Computed values

| Crystal | Functional | Remark | Result |
|---|---|---|---|
| Li(100) deposited on CdO(100) | r²SCAN+rVV10 with HSE06 band edges | this method failed a lab check: a barrier's change between two metals on one substrate | electron barrier -1.27 eV; hole barrier 2.15 eV |
| InAs(110) on top of InGaSb2(112) [zincblende (110)], lattice match 2 | r²SCAN+rVV10 | - | work of separation 1.28 J/m²; shortest distance across 2.48 Å; interface dipole 0.10 eV |
| Y3Si5 on Si(001), with segregated As | r²SCAN with HSE06 band edges | this method failed its lab check | electron barrier 0.49 eV; hole barrier 0.63 eV |
| P21 HfZrO4(10-2) on monolayer WSe2 | r²SCAN+rVV10 | an idealized interface; this method failed its lab check | inverse interface capacitance with frozen ions 9.2 m²/F; added equivalent oxide thickness with frozen ions 3.2 Å |